## MoCu5 (space group Cmmm)
HSEsol results
calculated band gap: 0.00 eV

## Mg3Hg3S4Te2 (space group P3m1)
rev-vdW-DF2 results
calculated band gap: 0.00 eV